Relaxed structures from a DFT study of these cases:
- a C vacancy with added 3 H near the interface of nitrided SiO2 on the polar faces of 4H-SiC
- a C vacancy near the interface of nitrided SiO2 on the polar faces of 4H-SiC

They can include metastable forms and reference structures, such as a clean host or a free molecule. Learned potentials proposed many of the starting structures, and made any amorphous part.

A periodic cell (C82H6N13O62Si122, charge -1), relaxed in r2SCAN:
285
Lattice="11.0972 0 0 -0.4268 11.089 0 -0.4669 -0.38 26.8402" pbc="T T T"
C 7.979 0.703 0.539
C 2.021 2.062 0.71
C 3.282 7.29 0.694
C 0.203 7.951 0.685
C 10.123 2.942 0.792
C 6.335 6.518 0.757
N 5 1.38 0.916
C 1.21 5.062 0.856
N 8.369 8.786 0.88
N 5.401 9.566 0.86
N 2.445 10.251 0.934
N 10.537 10.972 0.89
N 7.089 3.611 0.965
N 4.189 4.287 0.966
N 9.245 5.827 1
Si 9.722 1.136 1.305
Si 6.675 1.906 1.35
Si 5.023 7.854 1.284
Si 1.99 8.553 1.331
Si 10.04 9.29 1.295
Si 7.099 10.007 1.254
Si 1.571 0.325 1.359
Si 3.754 2.591 1.361
Si 0.759 3.337 1.422
Si 8.771 4.139 1.431
Si 5.837 4.779 1.438
Si 2.94 5.516 1.426
Si 8.044 7.078 1.406
Si 4.135 10.759 1.359
Si -0.164 6.252 1.465
C 1.572 0.381 3.241
C 9.675 1.135 3.203
C 6.705 1.86 3.236
C 4.99 7.773 3.195
C 1.989 8.497 3.222
C 10.12 9.24 3.203
C 7.126 10.029 3.178
C 4.14 10.735 3.241
C 3.709 2.594 3.252
C 0.741 3.339 3.283
C 8.826 4.091 3.294
C 5.851 4.83 3.301
C 2.879 5.563 3.289
C -0.125 6.289 3.311
C 7.976 7.058 3.277
Si 8.834 10.488 3.845
Si 6.276 0.142 3.873
Si 3.284 0.872 3.885
Si 0.291 1.611 3.873
Si 8.402 2.355 3.888
Si 5.421 3.091 3.901
Si 2.449 3.829 3.914
Si 10.542 4.564 3.923
Si 7.552 5.33 3.925
Si 4.579 6.064 3.909
Si 1.586 6.783 3.903
Si 9.686 7.54 3.908
Si 6.695 8.299 3.863
Si 3.708 9.007 3.861
Si 0.716 9.738 3.867
C 8.836 10.482 5.748
C 6.282 0.141 5.765
C 3.288 0.875 5.771
C 0.286 1.618 5.75
C 8.408 2.354 5.776
C 5.427 3.094 5.787
C 2.444 3.833 5.794
C 10.544 4.572 5.797
C 7.553 5.326 5.803
C 4.576 6.064 5.794
C 1.583 6.782 5.783
C 9.685 7.538 5.791
C 6.692 8.284 5.769
C 3.71 9.004 5.761
C 0.723 9.736 5.756
Si 1.565 0.384 6.363
Si 9.686 1.114 6.391
Si 6.706 1.861 6.416
Si 3.722 2.597 6.418
Si 0.73 3.336 6.409
Si 8.83 4.086 6.41
Si 5.847 4.824 6.428
Si 2.871 5.562 6.422
Si -0.13 6.304 6.415
Si 7.976 7.052 6.424
Si 4.989 7.786 6.425
Si 2.003 8.503 6.401
Si 10.118 9.26 6.413
Si 7.13 10.001 6.407
Si 4.149 10.733 6.395
C 1.558 0.39 8.212
C 9.688 1.108 8.267
C 6.709 1.865 8.3
C 3.728 2.598 8.295
C 0.732 3.337 8.285
C 8.826 4.091 8.279
C 5.843 4.821 8.314
C 2.873 5.563 8.298
C -0.133 6.31 8.288
C 7.979 7.047 8.314
C 4.988 7.781 8.316
C 2.002 8.495 8.278
C 10.123 9.262 8.304
C 7.132 9.998 8.297
C 4.16 10.735 8.278
Si 2.42 10.253 8.808
Si -0.113 -0.1 8.937
Si 7.988 0.632 8.938
Si 5.004 1.368 8.948
Si 2.024 2.067 8.901
Si 10.093 2.839 8.872
Si 7.131 3.595 8.942
Si 1.16 5.091 8.9
Si 9.268 5.807 8.94
Si 8.418 8.775 8.949
Si 4.136 4.322 8.959
Si 6.267 6.549 8.953
Si 3.276 7.286 8.976
Si 0.3 8.026 8.96
Si 5.427 9.5 8.956
H 1.981 10.215 10.249
C 10.083 2.837 10.721
C -0.139 -0.095 10.84
C 7.99 0.638 10.835
C 5.037 1.389 10.834
C 2.017 2.034 10.759
C 7.147 3.607 10.835
C 1.158 5.093 10.762
C 9.269 5.799 10.84
C 6.268 6.542 10.847
C 8.431 8.773 10.842
C 5.47 9.48 10.85
C 4.137 4.311 10.866
C 3.256 7.261 10.878
C 0.272 8.001 10.866
Si 0.733 3.314 11.168
H 3.074 9.587 11.333
Si 9.708 1.145 11.443
Si 6.714 1.884 11.448
Si 8.867 4.068 11.443
Si 7.988 7.047 11.444
H 3.093 0.046 11.469
Si 3.69 2.569 11.463
Si 5.857 4.816 11.481
Si 2.838 5.538 11.496
Si -0.119 6.274 11.496
Si 4.971 7.757 11.494
Si 10.135 9.279 11.483
Si 7.146 9.998 11.462
Si 4.214 10.741 11.511
Si 1.555 0.318 11.617
Si 1.937 8.524 11.602
C 0.729 3.318 12.897
C 9.722 1.173 13.346
C 6.689 1.882 13.326
C 7.997 7.055 13.313
C 3.683 2.592 13.385
C 8.899 4.052 13.366
C 5.899 4.826 13.399
C 2.822 5.493 13.443
C 4.965 7.722 13.425
C 10.12 9.307 13.408
C 7.124 10.008 13.358
C 4.163 10.705 13.424
C -0.131 6.248 13.458
C 1.957 8.444 13.483
C 1.557 0.428 13.622
Si 8.409 2.36 13.935
Si 2.21 3.729 13.903
Si -0.376 4.386 13.911
Si 7.656 5.327 13.93
Si 6.27 0.156 13.978
Si 3.331 0.875 14.048
Si 0.349 1.845 13.952
Si 5.418 3.12 13.992
Si 9.678 7.579 13.97
Si 6.698 8.263 13.977
Si 3.684 8.975 13.973
Si 8.816 10.554 13.959
Si 4.548 5.962 14.057
Si 1.562 6.707 14.127
Si 0.718 9.737 14.129
C 0.719 3.337 15.22
H 6.712 8.254 15.46
O 8.407 2.204 15.583
O 7.934 5.447 15.553
O 3.503 8.909 15.609
O 8.578 10.745 15.602
N 6.331 0.419 15.727
O 3.657 0.974 15.678
O 4.557 5.687 15.707
N 9.508 7.759 15.692
N 5.384 3.108 15.762
N 1.619 6.75 15.914
N 0.735 9.401 15.885
Si 7.952 0.766 16.211
Si 5.081 1.47 16.314
H 0.704 3.33 16.31
Si 2.135 8.398 16.32
Si 8.973 6.308 16.445
Si 5.005 4.496 16.733
Si -0.625 8.747 16.738
O 10.328 5.422 16.752
Si 0.591 6.226 17.214
O 6.107 5.162 17.738
O 7.956 0.878 17.796
O 3.902 3.93 17.832
O 8.207 6.77 17.767
O 0.007 7.652 17.777
O 4.939 1.533 17.938
O 2.587 8.372 17.857
O 9.734 9.659 17.863
Si 6.86 6.345 18.532
O 1.145 5.627 18.645
O 5.941 7.672 18.701
O 0.279 0.631 18.83
Si 3.997 2.593 18.754
O 2.522 1.969 18.966
Si 10.001 10.459 19.232
Si 7.627 0.388 19.287
O 6.036 10.339 19.331
Si 2.466 8.833 19.379
O 2.069 10.401 19.384
Si 1.723 0.724 19.566
Si 5.533 8.838 19.747
O 9.006 -0.23 19.826
O 7.419 5.813 19.95
Si 0.671 6.368 20.043
O 3.946 8.781 20.022
O 10.128 6.221 20.141
O 1.433 7.822 20.132
O 7.395 1.733 20.153
O 4.608 2.828 20.227
O -0.384 9.796 20.573
Si 8.789 5.524 20.761
O 8.912 3.895 20.878
O 6.233 8.445 21.147
O 1.413 0.857 21.169
Si 7.905 2.709 21.351
O 1.175 5.631 21.405
Si 5.111 2.621 21.742
Si 0.204 10.67 21.83
O 6.535 3.382 21.92
O 5.415 1.075 22.148
O 8.557 6.14 22.23
O 7.585 10.425 22.174
O 8.643 1.836 22.506
Si 6.595 9.204 22.509
O 10.521 0.045 22.776
O 3.969 3.124 22.756
O 1.257 9.903 22.799
Si 8.966 0.328 23.007
Si 1.277 5.779 23.004
O 5.291 9.808 23.242
O 2.332 6.922 23.442
Si 5.268 0.239 23.527
Si 7.714 6.61 23.501
O 7.317 8.163 23.468
O 1.816 4.375 23.57
O 6.384 5.7 23.667
O -0.115 6.131 23.733
O 3.709 0.228 23.873
Si 3.173 3.661 24.045
Si 2.027 10.358 24.158
O 8.622 0.01 24.576
O 4.579 7.317 24.68
O 6.137 0.866 24.764
O 4.19 4.678 24.785
Si 5.285 5.862 24.83
O 8.621 6.534 24.817
Si 2.982 7.523 24.786
O 2.566 9.059 24.928
O 1.492 0.13 25.121
O 2.642 2.526 25.067
Si 10.113 6.051 25.097
O -0.062 2.16 25.201
O 8.261 2.367 25.342
Si 7.594 0.864 25.512
O 9.971 4.467 25.452
Si 1.413 1.651 25.68
Si 9.725 2.91 25.818
O 2.523 6.7 26.114
O -0.295 7.147 26.113
O 6.122 5.87 26.204
H 0.79 4.691 26.607

A periodic cell (C82H6N13O62Si122, net moment 1 μB), relaxed in r2SCAN:
285
Lattice="11.0972 0 0 -0.4268 11.089 0 -0.4669 -0.38 26.8402" pbc="T T T"
C 7.985 0.703 0.536
C 2.025 2.061 0.708
C 6.342 6.517 0.75
C 3.286 7.289 0.687
C 0.208 7.95 0.68
C 10.129 2.941 0.79
N 5.006 1.38 0.912
C 1.216 5.06 0.854
N 8.376 8.786 0.876
N 5.407 9.566 0.855
N 2.45 10.251 0.931
N 10.543 10.972 0.888
N 7.095 3.611 0.962
N 4.195 4.286 0.963
N 9.25 5.825 0.998
Si 7.106 10.007 1.243
Si 9.728 1.136 1.299
Si 6.681 1.906 1.34
Si 5.029 7.853 1.27
Si 1.994 8.552 1.322
Si 10.046 9.289 1.286
Si 4.14 10.759 1.348
Si 1.576 0.325 1.35
Si 3.759 2.591 1.351
Si 0.764 3.334 1.417
Si 8.777 4.138 1.423
Si 5.843 4.779 1.429
Si 2.946 5.515 1.417
Si 8.05 7.077 1.397
Si -0.159 6.251 1.457
C 1.578 0.379 3.238
C 9.683 1.134 3.203
C 6.712 1.861 3.23
C 3.715 2.594 3.247
C 4.996 7.772 3.187
C 1.993 8.496 3.217
C 10.126 9.239 3.2
C 7.133 10.028 3.172
C 4.146 10.735 3.235
C 0.747 3.336 3.283
C 8.832 4.09 3.291
C 5.857 4.829 3.296
C 2.885 5.562 3.284
C -0.121 6.287 3.307
C 7.982 7.058 3.273
Si 3.713 9.005 3.845
Si 8.84 10.487 3.837
Si 6.286 0.143 3.857
Si 3.289 0.872 3.874
Si 0.299 1.608 3.87
Si 8.409 2.355 3.88
Si 5.427 3.09 3.891
Si 2.455 3.828 3.905
Si 10.547 4.562 3.915
Si 7.557 5.33 3.916
Si 4.584 6.063 3.898
Si 1.591 6.781 3.891
Si 9.691 7.539 3.899
Si 6.701 8.299 3.852
Si 0.721 9.738 3.858
C 6.295 0.143 5.75
C 8.842 10.48 5.747
C 3.294 0.875 5.766
C 0.297 1.612 5.76
C 8.416 2.353 5.775
C 5.434 3.094 5.783
C 2.45 3.832 5.791
C 10.549 4.569 5.795
C 7.558 5.326 5.799
C 4.58 6.064 5.788
C 1.586 6.778 5.775
C 9.69 7.538 5.788
C 6.696 8.284 5.764
C 3.715 9.003 5.751
C 0.727 9.735 5.755
Si 1.578 0.378 6.364
Si 9.693 1.111 6.387
Si 6.713 1.862 6.405
Si 3.729 2.599 6.405
Si 0.736 3.336 6.401
Si 8.835 4.085 6.401
Si 5.852 4.825 6.418
Si 2.876 5.561 6.409
Si -0.128 6.301 6.403
Si 7.979 7.051 6.414
Si 4.994 7.786 6.409
Si 2.005 8.496 6.378
Si 10.121 9.259 6.406
Si 7.134 10.001 6.396
Si 4.167 10.737 6.359
C 1.582 0.375 8.244
C 4.181 10.742 8.233
C 9.697 1.105 8.27
C 6.714 1.866 8.297
C 3.734 2.602 8.291
C 0.737 3.335 8.284
C 8.829 4.09 8.276
C 5.847 4.824 8.309
C 2.876 5.563 8.293
C -0.133 6.307 8.283
C 7.98 7.049 8.31
C 4.989 7.784 8.309
C 1.999 8.487 8.262
C 10.125 9.262 8.307
C 7.132 9.998 8.296
Si 2.463 10.227 8.745
Si -0.106 -0.104 8.937
Si 7.992 0.632 8.931
Si 5.007 1.366 8.93
Si 2.034 2.078 8.89
Si 10.095 2.84 8.866
Si 7.132 3.596 8.934
Si 4.142 4.328 8.949
Si 1.161 5.093 8.891
Si 9.266 5.806 8.931
Si 6.269 6.552 8.945
Si 3.28 7.286 8.95
Si 0.295 8.018 8.949
Si 8.415 8.776 8.941
Si 5.421 9.506 8.935
H 2.675 10.106 10.193
C 10.082 2.841 10.719
C -0.115 -0.089 10.847
C 7.987 0.64 10.833
C 5.021 1.386 10.832
C 2.029 2.083 10.753
C 7.138 3.607 10.832
C 1.156 5.108 10.758
C 9.256 5.797 10.836
C 6.263 6.556 10.844
C 8.413 8.784 10.84
C 5.409 9.499 10.847
C 4.141 4.332 10.862
C 3.262 7.284 10.867
C 0.253 7.983 10.864
Si 0.723 3.342 11.166
Si 9.703 1.151 11.444
Si 6.711 1.887 11.449
Si 8.858 4.067 11.443
Si 7.983 7.052 11.444
H 3.116 0.024 11.502
Si 3.703 2.597 11.467
Si 5.86 4.829 11.482
Si 2.834 5.54 11.5
Si -0.142 6.261 11.496
Si 4.971 7.768 11.5
Si 10.12 9.279 11.486
H 1.63 9.907 11.472
Si 7.122 10.009 11.466
Si 1.535 0.461 11.617
Si 1.924 8.401 11.608
Si 4.218 10.776 11.566
C 0.728 3.321 12.895
C 9.723 1.174 13.346
C 6.687 1.884 13.327
C 7.997 7.059 13.311
C 3.687 2.6 13.385
C 8.897 4.052 13.364
C 5.901 4.832 13.398
C 2.822 5.495 13.443
C 4.966 7.723 13.423
C 10.12 9.309 13.404
C 7.118 10.011 13.359
C 4.168 10.709 13.449
C -0.134 6.246 13.459
C 1.959 8.437 13.472
C 1.572 0.428 13.592
Si 8.407 2.363 13.94
Si 2.21 3.731 13.904
Si -0.381 4.385 13.915
Si 7.658 5.331 13.934
Si 6.278 0.162 13.998
Si 0.343 1.85 13.952
Si 5.424 3.128 14.002
Si 9.675 7.579 13.975
Si 6.699 8.264 13.982
Si 3.687 8.97 13.976
Si 8.813 10.555 13.961
Si 3.34 0.888 14.061
Si 4.551 5.962 14.062
Si 1.559 6.7 14.139
Si 0.714 9.731 14.127
C 0.724 3.325 15.22
H 6.707 8.256 15.463
O 8.413 2.206 15.583
O 7.941 5.452 15.551
O 3.497 8.91 15.604
O 8.577 10.749 15.6
N 6.336 0.428 15.737
O 3.657 0.986 15.684
O 4.554 5.689 15.706
N 9.506 7.768 15.69
N 5.387 3.115 15.765
N 1.623 6.756 15.913
N 0.739 9.407 15.873
Si 7.958 0.771 16.225
Si 5.085 1.481 16.327
H 0.71 3.31 16.309
Si 2.135 8.403 16.332
Si 8.976 6.315 16.45
Si 5.009 4.504 16.743
O 10.337 5.43 16.739
Si -0.627 8.759 16.738
Si 0.594 6.232 17.221
O 6.116 5.175 17.733
O 7.966 0.884 17.804
O 3.905 3.937 17.834
O 8.212 6.778 17.767
O 0.013 7.663 17.766
O 4.943 1.544 17.945
O 2.592 8.379 17.86
O 9.743 9.676 17.856
Si 6.866 6.354 18.54
O 1.15 5.634 18.643
O 5.946 7.68 18.7
O 0.285 0.64 18.831
Si 4.001 2.603 18.767
O 2.528 1.976 18.97
Si 10.009 10.467 19.236
Si 7.634 0.392 19.299
O 6.039 10.346 19.329
Si 2.472 8.841 19.387
O 2.074 10.408 19.376
Si 1.728 0.73 19.571
O 9.011 -0.234 19.827
Si 5.54 8.845 19.752
O 7.428 5.816 19.95
O 3.953 8.787 20.023
O 10.136 6.224 20.137
Si 0.678 6.369 20.051
O 1.438 7.824 20.129
O 7.406 1.739 20.158
O 4.618 2.841 20.233
O -0.372 9.799 20.569
Si 8.798 5.528 20.765
O 8.921 3.9 20.881
O 6.244 8.449 21.146
O 1.422 0.858 21.173
Si 7.916 2.715 21.359
O 1.186 5.63 21.405
Si 5.121 2.627 21.75
Si 0.212 10.668 21.832
O 6.545 3.387 21.926
O 5.421 1.078 22.147
O 8.566 6.151 22.229
O 7.585 10.435 22.174
O 8.656 1.841 22.51
Si 6.601 9.209 22.51
O 10.527 0.041 22.774
O 3.976 3.128 22.76
O 1.265 9.9 22.798
Si 8.973 0.33 23.008
Si 1.287 5.779 23.006
O 5.293 9.808 23.239
O 2.344 6.922 23.439
Si 5.272 0.24 23.525
Si 7.721 6.618 23.5
O 7.326 8.171 23.47
O 1.822 4.376 23.576
O 6.389 5.709 23.661
O -0.107 6.134 23.73
O 3.714 0.23 23.873
Si 3.181 3.664 24.048
Si 2.034 10.357 24.157
O 8.632 0.012 24.576
O 4.587 7.32 24.694
O 6.142 0.866 24.763
O 4.198 4.681 24.789
Si 5.293 5.864 24.828
O 8.626 6.535 24.817
Si 2.989 7.524 24.785
O 2.572 9.059 24.931
O 1.498 0.129 25.12
O 2.65 2.528 25.071
Si 10.119 6.053 25.091
O -0.056 2.16 25.199
O 8.265 2.37 25.342
Si 7.6 0.866 25.506
O 9.979 4.469 25.452
Si 1.419 1.651 25.674
Si 9.731 2.912 25.811
O 2.522 6.699 26.111
O -0.289 7.147 26.111
O 6.135 5.865 26.201
H 0.793 4.686 26.604

A periodic cell (C82H6N13O62Si122, net moment 1 μB), relaxed in r2SCAN:
285
Lattice="11.0972 0 0 -0.4268 11.089 0 -0.4669 -0.38 26.8402" pbc="T T T"
C 7.984 0.704 0.537
C 2.024 2.062 0.708
C 3.286 7.29 0.689
C 0.208 7.951 0.681
C 10.128 2.942 0.79
C 6.341 6.517 0.752
N 5.004 1.38 0.914
C 1.215 5.062 0.856
N 8.374 8.786 0.878
N 5.406 9.566 0.857
N 2.449 10.251 0.933
N 10.541 10.972 0.889
N 7.094 3.611 0.964
N 4.193 4.287 0.966
N 9.25 5.826 1.001
Si 7.104 10.007 1.245
Si 9.726 1.137 1.299
Si 6.68 1.906 1.342
Si 5.028 7.853 1.273
Si 1.994 8.552 1.324
Si 10.045 9.29 1.288
Si 1.575 0.326 1.351
Si 3.757 2.591 1.353
Si 0.763 3.337 1.416
Si 8.776 4.138 1.425
Si 5.842 4.779 1.431
Si 2.944 5.516 1.421
Si 8.049 7.078 1.4
Si 4.139 10.759 1.35
Si -0.159 6.252 1.461
C 1.575 0.38 3.239
C 9.679 1.135 3.201
C 6.709 1.86 3.232
C 3.713 2.594 3.249
C 4.995 7.772 3.19
C 1.993 8.497 3.22
C 10.124 9.239 3.201
C 7.131 10.028 3.174
C 4.144 10.734 3.237
C 0.745 3.339 3.281
C 8.831 4.09 3.293
C 5.856 4.829 3.298
C 2.883 5.563 3.288
C -0.12 6.289 3.311
C 7.981 7.058 3.275
Si 3.712 9.005 3.849
Si 8.839 10.488 3.837
Si 6.283 0.143 3.86
Si 3.288 0.872 3.874
Si 0.293 1.611 3.865
Si 8.405 2.355 3.882
Si 5.425 3.09 3.893
Si 2.453 3.829 3.906
Si 10.546 4.563 3.917
Si 7.556 5.33 3.919
Si 4.583 6.063 3.901
Si 1.591 6.784 3.898
Si 9.69 7.54 3.902
Si 6.7 8.298 3.854
Si 0.72 9.738 3.859
C 0.288 1.619 5.749
C 8.84 10.481 5.747
C 6.291 0.141 5.755
C 3.292 0.874 5.766
C 8.41 2.354 5.777
C 5.43 3.092 5.785
C 2.447 3.832 5.792
C 10.548 4.572 5.798
C 7.556 5.325 5.801
C 4.58 6.062 5.791
C 1.588 6.784 5.787
C 9.69 7.538 5.791
C 6.696 8.283 5.766
C 3.715 9.002 5.756
C 0.727 9.735 5.755
Si 1.565 0.386 6.347
Si 9.687 1.113 6.385
Si 6.708 1.86 6.408
Si 3.725 2.596 6.407
Si 0.733 3.336 6.402
Si 8.833 4.085 6.404
Si 5.851 4.822 6.42
Si 2.876 5.56 6.413
Si -0.127 6.304 6.409
Si 7.98 7.051 6.416
Si 4.996 7.784 6.413
Si 2.009 8.506 6.393
Si 10.121 9.26 6.407
Si 7.134 9.999 6.397
Si 4.163 10.733 6.366
C 1.556 0.389 8.207
C 4.174 10.731 8.247
C 9.688 1.108 8.267
C 6.706 1.861 8.302
C 3.729 2.594 8.293
C 0.734 3.335 8.287
C 8.827 4.09 8.278
C 5.846 4.818 8.311
C 2.878 5.559 8.295
C -0.128 6.311 8.289
C 7.983 7.046 8.312
C 4.994 7.777 8.312
C 2.01 8.505 8.297
C 10.126 9.263 8.307
C 7.134 9.995 8.295
Si 2.436 10.27 8.75
Si -0.115 -0.097 8.931
Si 7.987 0.63 8.932
Si 4.998 1.355 8.934
Si 2.026 2.069 8.886
Si 10.092 2.839 8.867
Si 7.131 3.59 8.937
Si 1.164 5.09 8.894
Si 9.27 5.805 8.934
Si 6.274 6.544 8.947
Si 8.419 8.773 8.942
Si 5.428 9.496 8.942
Si 4.142 4.318 8.952
Si 3.29 7.276 8.96
Si 0.301 8.025 8.954
H 2.458 10.571 10.185
C 10.081 2.838 10.72
C -0.141 -0.078 10.843
C 7.98 0.634 10.834
C 4.99 1.342 10.839
C 2.034 2.039 10.76
C 7.136 3.589 10.834
C 1.165 5.091 10.76
C 9.271 5.796 10.838
C 6.279 6.535 10.844
C 8.434 8.773 10.84
C 5.46 9.475 10.848
C 4.147 4.297 10.864
C 3.288 7.23 10.869
C 0.287 8.004 10.866
Si 0.725 3.322 11.17
Si 9.688 1.153 11.443
Si 8.861 4.063 11.444
Si 7.995 7.045 11.444
H 3.111 9.629 11.391
Si 6.697 1.865 11.453
Si 3.699 2.567 11.476
Si 5.863 4.811 11.484
Si 2.849 5.51 11.5
Si -0.122 6.264 11.497
Si 4.994 7.744 11.498
Si 10.132 9.284 11.485
Si 7.146 9.995 11.464
H 1.584 10.092 11.539
Si 1.494 0.443 11.642
Si 1.983 8.405 11.583
Si 4.233 10.714 11.562
C 0.731 3.318 12.899
C 9.719 1.177 13.346
C 6.684 1.882 13.328
C 8.002 7.058 13.311
C 3.686 2.599 13.392
C 8.899 4.053 13.365
C 5.903 4.828 13.399
C 2.826 5.493 13.443
C 4.973 7.721 13.424
C 10.125 9.313 13.403
C 7.122 10.009 13.359
C 4.162 10.711 13.443
C -0.127 6.252 13.455
C 1.97 8.454 13.453
C 1.561 0.444 13.614
Si 8.405 2.364 13.94
Si 2.21 3.732 13.91
Si -0.379 4.391 13.913
Si 7.66 5.331 13.934
Si 6.277 0.162 13.996
Si 0.338 1.858 13.966
Si 5.422 3.126 14.005
Si 9.68 7.583 13.972
Si 6.705 8.263 13.983
Si 3.694 8.97 13.979
Si 8.815 10.558 13.963
Si 3.335 0.889 14.062
Si 4.554 5.96 14.064
Si 1.565 6.708 14.127
Si 0.718 9.737 14.126
C 0.718 3.338 15.224
H 6.714 8.254 15.465
O 8.407 2.207 15.583
O 7.943 5.454 15.552
O 3.502 8.909 15.604
O 8.579 10.751 15.602
N 6.334 0.424 15.736
O 3.658 0.981 15.685
O 4.557 5.686 15.707
N 9.51 7.771 15.688
N 5.388 3.112 15.767
N 1.626 6.762 15.903
N 0.745 9.407 15.87
Si 7.956 0.771 16.224
Si 5.085 1.477 16.328
H 0.701 3.331 16.313
Si 2.14 8.404 16.331
Si 8.977 6.319 16.449
Si 5.012 4.502 16.745
O 10.338 5.435 16.736
Si -0.622 8.761 16.734
Si 0.598 6.235 17.214
O 6.119 5.175 17.733
O 7.963 0.885 17.803
O 3.908 3.935 17.837
O 8.213 6.782 17.766
O 0.02 7.666 17.762
O 4.943 1.54 17.946
O 2.598 8.375 17.859
O 9.749 9.678 17.854
Si 6.867 6.356 18.539
O 1.153 5.637 18.637
O 5.945 7.68 18.7
O 0.281 0.645 18.836
Si 4.001 2.601 18.768
O 2.527 1.976 18.968
Si 10.009 10.467 19.236
Si 7.632 0.39 19.297
O 6.035 10.347 19.326
Si 2.471 8.841 19.385
O 2.069 10.407 19.367
Si 1.727 0.73 19.57
O 9.007 -0.242 19.823
Si 5.538 8.846 19.751
O 7.43 5.819 19.949
Si 0.68 6.369 20.047
O 3.951 8.789 20.024
O 10.137 6.222 20.133
O 1.437 7.825 20.126
O 7.408 1.737 20.159
O 4.617 2.837 20.234
O -0.373 9.799 20.569
Si 8.8 5.527 20.763
O 8.921 3.899 20.877
O 6.243 8.452 21.145
O 1.428 0.854 21.173
Si 7.917 2.714 21.358
O 1.187 5.632 21.403
Si 5.123 2.625 21.751
Si 0.213 10.668 21.833
O 6.546 3.386 21.924
O 5.424 1.076 22.148
O 8.569 6.147 22.229
O 7.586 10.436 22.174
O 8.658 1.842 22.51
Si 6.602 9.21 22.509
O 10.527 0.044 22.774
O 3.979 3.125 22.762
O 1.263 9.898 22.8
Si 8.974 0.332 23.008
Si 1.289 5.779 23.004
O 5.295 9.807 23.242
O 2.345 6.922 23.44
Si 5.273 0.238 23.526
Si 7.723 6.616 23.499
O 7.33 8.17 23.465
O 1.825 4.375 23.571
O 6.391 5.709 23.663
O -0.105 6.133 23.731
O 3.714 0.228 23.872
Si 3.182 3.664 24.048
Si 2.034 10.356 24.158
O 8.631 0.013 24.576
O 4.588 7.32 24.694
O 6.141 0.866 24.764
O 4.198 4.682 24.789
Si 5.295 5.864 24.829
O 8.628 6.537 24.816
Si 2.99 7.524 24.786
O 2.572 9.059 24.933
O 1.498 0.13 25.121
O 2.65 2.53 25.072
Si 10.12 6.053 25.092
O -0.057 2.16 25.199
O 8.263 2.371 25.342
Si 7.599 0.867 25.506
O 9.978 4.47 25.453
Si 1.419 1.652 25.675
Si 9.73 2.912 25.812
O 2.523 6.699 26.113
O -0.288 7.147 26.113
O 6.135 5.866 26.203
H 0.794 4.692 26.606
